DFT results

When the reaction AlH(CH3)I* → Al(CH3)I* + H* on Al/Cu-terminated η2-CuAl(001) (axes b < c < a) is calculated with r²SCAN+rVV10//rev-vdW-DF2 (remark: this method puts whole depositions too far uphill), the reaction energy with each species adsorbed separately is 0.49 eV.
When an O atom (neighbours Ga at 1.82 Å (which has 3 O), Ga at 1.86 Å (5 O), Zn at 2.02 Å (5 O); 2.86 Å from the defect) at interstitial H (charge -1; as H on metal; nearest metals Ga at 1.6 Å, Zn at 1.8 Å, Ga at 2.8 Å, Ga at 2.9 Å and In at 3.1 Å) in amorphous In-Ga-Zn oxide (In:Ga:Zn = 1:4:1) is calculated with LAK on r²SCAN geometries (remark: such values missed their lab check; a learned potential made the glass; usually not the lowest form at this charge; includes a lasting rearrangement of the glass; the sign means little, as η is near 1), the C_Q (e²qQ/h) of ¹⁷O is 4.87 MHz and the electric-field-gradient (EFG) asymmetry η is 0.94.
We ran DFT (r2SCAN) on an O atom (bonded to 2 In and 1 Ga; 3.08 Å from the defect) at interstitial H (charge +1; as a hydroxyl; nearest metals Ga at 2.4 Å, In at 2.6 Å, In at 2.6 Å, In at 2.7 Å and In at 2.9 Å) in amorphous In-Ga oxide (In:Ga = 1:1) (remark: such values missed their lab check; a learned potential made the glass) and found that its C_Q (e²qQ/h) of ¹⁷O is 6.07 MHz and its electric-field-gradient (EFG) asymmetry η is 0.21.
When randomly placed W atoms on Rh sites in Rh (space group Fm-3m) (12.0 per 100 lattice sites) is calculated with r²SCAN on PBEsol geometries, the density of states at the Fermi level is 1.0 states/(eV atom).
We ran r²SCAN with semicore states on an O atom (bonded to 2 Ga and 2 Zn at 1.87 to 2.05 Å) in amorphous oxide with a metal composition of In:Ga:Zn = 1:3:6 (pristine, quenched model 7) (remark: such values missed their lab check; a learned potential made the glass; the sign means little, as η is near 1) and found that its C_Q (e²qQ/h) of ¹⁷O is 3.46 MHz.
When the reaction O-AlMe(OiPr)* + H2O → O-AlMe(OH)* + iPrOH (co-reactant's ligand exchange; following O-H* + AlMe2(OiPr) → O-AlMe(OiPr)* + CH4; the grafted Al is bonded to one O and one OH of the surface) on SiO₂(101) (α-cristobalite, 4.9 single silanols/nm²) (1.63 nm² supercell) is calculated with transition-state theory on rev-vdW-DF2//r²SCAN+rVV10 (remark: r2SCAN+rVV10 missed its lab check on barriers; the products lie above the transition state), the log10 k for the surface reaction of the adsorbed reactant (k in s⁻¹, 100 °C) is 10.3, the log10 k for the surface reaction of the adsorbed reactant (k in s⁻¹, 200 °C) is 10.6, the log10 k for the surface reaction of the adsorbed reactant (k in s⁻¹, 300 °C) is 10.8 and the log10 k for the surface reaction of the adsorbed reactant (k in s⁻¹, 400 °C) is 10.9.
When the reaction Cu(P(CH3)3)(Cp)* → Cu(cyclo[CCHCHCHCH])(P(CH3)3)* + H* on Al/Cu-terminated θ-CuAl2(101) is calculated with rev-vdW-DF2, the TS C···H distance (bond cleavage) is 1.75 Å, the magnitude of the imaginary frequency at the transition state in the rigid-slab approximation is 1030 cm^-1, the q_Bader(ads) at the TS is -1.02 e and the zero-point energy correction to the forward activation energy is -0.16 eV.
We ran DD-PBE0 on HSE06 geometries on a nearest-neighbor Y_La–Al_La pair in hexagonal La₂O₃ (space group P-3m1) (charge -1, spin 1/2, about Cs symmetry, nucleus: O with 1 Y at 2.20 Å and 3 La at 2.34 to 2.43 Å, 2.2 Å from the atom with the most spin, mean of 2 alike) and found that its isotropic ¹⁷O hyperfine constant A_iso is -3.37 MHz, its electron–nuclear dipolar coupling constant T for ¹⁷O (A∥ = A_iso + 2T) is -4.32 MHz, its e²qQ/h for ¹⁷O is 0.79 MHz and its integrated spin magnetization in the atom's Voronoi volume is 0.072 electrons.
We ran r²SCAN on r²SCAN+rVV10 geometries on a C atom (in C6H5CoO; bonded to H, 2 C and Co; one of 5 alike) of the adsorbed product of the step CoCp(CO)2 → Co(C5H5)(CO)* + CO* on pristine Cu(100) (surface concentration Γ = 0.99 nm⁻²) (remark: the product may have lower forms) and found that its Bader charge on C in the ground state is -0.17 e, its Bader charge of C with the core hole (hole charge included) is -1.24 e, its increase in the adsorbate's Bader electron population with the core hole (an overestimate of the charge transfer) is 0.79 and its range (max − min) of C 1s shifts over like atoms in the initial-state approximation is 0.19 eV.
When a C atom (bonded to 3 H and Si; one of 2 alike) of intact adsorbed SiMe2(NMe2)2 on HfO₂(001) (monoclinic, clean surface) (surface concentration Γ = 0.95 nm⁻²) is calculated with r²SCAN+rVV10 (remark: the surface is metastable, as it has a lower form; a bond of the surface opens), the C–H bond length is 1.09 Å, the C–Si bond length is 1.86 Å and the height above the topmost non-hydrogen atom of the adsorbate-free surface is 3.2 Å.
When a nearest-neighbor Ga_Si–B_Si pair in 4H-SiC (space group P6₃mc) (4H polytype, charge -1, C1 symmetry, local vibrational mode: the highest of 3, in a phonon gap) is calculated with DFT (r2SCAN) (remark: its lab check passed, but had no case like this), the harmonic vibrational frequency is 692 cm^-1, the harmonic mode frequency ω (96-site supercell, Brillouin zone sampled at one point) is 695 cm^-1, the harmonic wavenumber ν̃ after ¹¹B → ¹⁰B isotope substitution of the defect boron atom is 696 cm^-1 and the harmonic frequency with ¹³C replacing one ¹²C atom 1.76 Å from the defect's B is 686 cm^-1.
When Si-substituted GaAlAs₂ (P-4m2, 3.12% of Ga atoms replaced, dopant density 3.4×10²⁰ cm⁻³) (ordered alloy, periodic dopants in charge state q = 0, undoped lattice parameters from r2SCAN, w/o SOC) is calculated with TASK on r²SCAN geometries (remark: not checked against measurements), the Γ-valley offset from the conduction band edge in the undoped material is 0.161 eV, the change in Γ-valley energy upon doping, measured from the conduction band edge is -0.004 eV, the undoped-host energy of the Γ–M conduction valley 0.94 of the way from Γ toward M, measured from the CBM is 0.354 eV and the doped-minus-undoped energy of the conduction valley at 0.94 of the way from Γ to M relative to the conduction band edge is 0.008 eV.
When the reactant complex of the gas-phase protolysis TaH3Cp2 + HBr → TaH2Cp2Br + H2 (multiplicity = 1) is calculated with ωB97X-D3(BJ), the entropy with respect to the infinitely separated reactants (298 K, 1 bar) is -134.9 J/(mol K) and the Hirshfeld charge of the first reactant fragment is 0.10 e.
When an O vacancy near the interface of SiO2 on Si(001) (model 3) (0.9 Å into the Si from interface 1, total charge 0, reaction: Si-Si + H2 → Si-H + H-Si) is calculated with r²SCAN+rVV10 + transition-state theory with a kT/h prefactor (remark: one path at one site in one model; not checked against measurements), the log10 of the ZPE-corrected forward rate constant in s⁻¹ at 125 °C is -5.6, the log10 of the ZPE-corrected forward rate constant in s⁻¹ at 400 °C is 2.2, the log10 of the ZPE-corrected reverse rate constant in s⁻¹ at 125 °C is -11.5 and the log10 of the ZPE-corrected reverse rate constant in s⁻¹ at 400 °C is -1.3.
When bulk InAs (F-43m) in which N substitutes for 6.25% of the As (N_N = 1.1×10²¹ cm⁻³) (ordered doping with neutral centers, lattice parameters constrained to undoped r2SCAN+rVV10 values, excluding spin-orbit coupling) is calculated with HSE06 on r²SCAN geometries (remark: not checked against measurements; the doped cell is a semimetal), the CB group velocity divided by that of the pristine host, corrected for supercell folding and taken at the level one electron per impurity atom would reach is 1.01, the Bloch spectral weight of the unfolded CB where EF would lie if each dopant donated one electron is 63 %, the N character of the conduction band at the Fermi level corresponding to one electron per dopant is 7.5 % and the contribution of the replaced host atom to the conduction band before doping, at the Fermi level for one electron per dopant is 3.3 %.
When Si on Al's site next to a vacancy of La in rhombohedral LaAlO3 (space group R-3c) (in its lowest form at each charge) is calculated with hybrid DFT (HSE06) (remark: rough, as the host's stress is far from linear; its two charges lie on unlike sites or axes; not checked against measurements), the pressure coefficient of ε(-1/-2) − EV is -3 meV/GPa and the d(EC − ET)/dp, -1/-2 level is -6 meV/GPa.
When subsurface interstitial H under the Ni-terminated δ-Ni2Si(100) surface (axes b < a < c, the most weakly bound atom of an adsorbed layer of 9.6 H atoms/nm² (5 per cell), with the others left on the surface, most stable site up to 2.15 Å deep) is calculated with BEEF-vdW on rescaled rev-vdW-DF2 geometries (remark: the same calculation in rev-vdW-DF2 missed its lab check on pure metals; reference state: metastable, as a structure with two adatoms bonded lies lower), the ΔE relative to on-surface H is 0.86 eV.
When one gallium atom on free-standing monolayer 1H-MoSe₂ with one molybdenum vacancy is calculated with RPBE on r²SCAN+rVV10 geometries (remark: the same calculation in r2SCAN+rVV10 missed its lab check), the Eb at the lowest-energy site, relative to the free atom (positive = bound) is 3.93 eV and the ΔE_min (ref. adatom on pristine sheet) is -3.35 eV.
We ran DFT-PBEsol on polar orthorhombic (Pca21) ZrO2 with N on 3.12% of the anion sites and Cl on 3.12% of the anion sites (stress-free, Zr32O60N2Cl2 cell, uniform polarization reversal with oxygen crossing the cation planes, through Pbcm) (remark: not checked against measurements) and found that its ferroelectric switching barrier is 113.8 meV per formula unit, its total energy change on polarization reversal with the dopant configuration frozen is 5.8 meV per formula unit and its ½ΔP on switching, c-axis component is 62.4 μC/cm².
When gaseous NbF5(NMe3) (name: pentafluoro(trimethylamine)niobium) is calculated with ωB97M-V//ωB97X-D3(BJ) (remark: not checked against measurements), the VIE is 11.15 eV, the adiabatic ionization energy (cation is a weakly bound complex of fragments) is 8.75 eV, the vertical first electron affinity is 0.70 eV, the electron affinity E(optimized neutral) − E(optimized anion) is 1.48 eV and the vertical detachment energy (VDE) of the anion is 2.12 eV.
We ran RPBE on r²SCAN geometries on the Ca_Ti defect in TiSi₂ (space group Fddd) (remark: not checked against measurements) and found that its defect formation energy of dissolved Ca, chemical potentials fixed by bulk Ca and bulk Ti is 3.52 eV.
We ran transition-state theory on rev-vdW-DF2 with r²SCAN+rVV10's prefactor on an isolated Na adatom on single-layer MoS₂ (remark: the same calculation in r2SCAN+rVV10 missed its lab check on barriers; only a scale, as the barrier is under 3 kT) and found that its adatom hop rate per path along the easy diffusion direction at 25 °C is 1.5e+11 s⁻¹, its adatom hop rate per path along the easy diffusion direction at 100 °C is 2.7e+11 s⁻¹, its adatom hop rate per path along the easy diffusion direction at 250 °C is 5.1e+11 s⁻¹ and its adatom hop rate per path along the easy diffusion direction at 400 °C is 7.2e+11 s⁻¹.
We ran B3LYP-D4/C-PCM with no outer waters on [Zr(C₂H₄NO₂)(OH)(H₂O)₄]²⁺ in aqueous solution (pentagonal bipyramidal, singlet, ligand bound by 1 O on N and 1 carbonyl O, protonated at amide N; ligand, in any protonation state: acetohydroxamate) and found that its bond length from Zr to the ligand's O on N is 2.117 Å, its bond length between zirconium and the ligand's carbonyl O is 2.174 Å, its Zr–OH bond length is 1.932 Å, its r_min(Zr–O_water) is 2.248 Å and its longest Zr–OH2 bond length is 2.304 Å.
When an O atom (bonded to 2 In and 2 Zn at 1.97 to 2.25 Å) in non-crystalline In-Zn oxide of metal composition In:Zn = 1:3 (pristine, quenched model 7) is calculated with r²SCAN with semicore states (remark: such values missed their lab check; a learned potential made the glass), the C_Q (e²qQ/h) of ¹⁷O is 1.58 MHz.